{"compound": "Cu3Au-type Pt₃Pb", "method": "PW91", "density of states within about 0.2 eV of the Fermi energy [states/eV per atom]": 0.291, "polycrystalline shear modulus in the Voigt-Reuss-Hill approximation [GPa]": 44.75, "aggregate Young's modulus Y (VRH) [GPa]": 123.5, "c11 [GPa]": 211.6, "c12 [GPa]": 149.9, "c44 [GPa]": 57.40}
{"compound": "ZrGeO₄", "space_group": "P4̄2₁m", "method": "MACE-MPA-0+D3(BJ) (machine-learned potential)", "c44 [GPa]": 94.81, "VRH Poisson's ratio": 0.291, "polycrystalline P-wave velocity [km s⁻¹]": 7.477, "polycrystalline transverse sound velocity [km s⁻¹]": 4.060, "elastic-constant Debye temperature TD [K]": 601.3}
{"compound": "GeSiO4", "space_group": "P-6m2", "system": "at 8 GPa", "method": "PBEsol", "cell volume per atom [A^3/atom]": 18.3}
{"compound": "cubic RbCdF3", "space_group": "Pm-3m", "system": "+0.75% shear strain between [001] and [110]", "method": "PBE+SOC", "remark": "doubtful", "harmonic mean of the directional hole effective masses [m0]": 1.035}
{"compound": "Fe2CoPd", "space_group": "P4/mmm", "method": "LDA", "cell volume per atom [A^3/atom]": 11.6}
{"compound": "NbSSe", "space_group": "R3m", "system": "+1.6% biaxial strain in the (0001) plane", "method": "GFN1-xTB (tight binding)", "density of states within about 0.2 eV of the Fermi energy [states/eV per atom]": 1.492, "average electron speed at the Fermi level [10⁵ m/s]": 1.096, "strain energy per atom [meV per atom]": 3.398, "average in-plane stress (tensile positive) [GPa]": 1.778}
{"compound": "ordered PbSe₀.₁₂₅Te₀.₈₇₅", "space_group": "C2/m", "system": "+0.8% [010] uniaxial strain", "method": "GFN1-xTB (tight binding)", "strain energy per atom [meV per atom]": 0.323, "uniaxial normal stress (compression negative) [GPa]": 0.428}
{"compound": "LaBiAl2O6", "space_group": "R32", "method": "PBE", "ΔHf [eV per atom]": -2.65}